Q: What does ωB97M-V/SMD//B3LYP-D4 with no outer waters give for [Cu(OH)3(H2O)]− in water (square planar, doublet)?
A: The lowest Wiberg bond order from Cu to hydroxide is 0.27, the highest Wiberg bond order from Cu to hydroxide is 0.30 and the Wiberg bond order from Cu to water is 0.12.